We ran PBEsol on Bi substituting for V in α-Sr2VO4 [I4/mmm] (1 in 5) and found that its density of states within about 0.4 eV of the Fermi level is 0.267 states/eV per atom, its spin polarisation near the Fermi level is 66.84 %, its net spin moment of the cell is 2.909 μB and its largest spin moment on one atom is 0.510 μB.
We ran MACE-MPA-0 (machine-learned potential) on a neutral Zn interstitial (Zn_i) in ScZnSi (scandium zinc silicide) [#187] (36-atom supercell, referenced to the pure elements) (remark: doubtful: it relaxed to a cell whose proportions differ from the given one's by over 8%) and found that its formation energy is 0.87 eV.
When a (11-20)-oriented surface of Ga2Al3Sb5 (gallium aluminum antimonide) [#8] (film 6.5 angstroms in thickness) is calculated with PBEsol (remark: doubtful), the work function is 4.80 eV.
We ran PBE0@PBE on ZrSiO4 [#141] and found that its calculated smallest direct gap is 7.797 eV.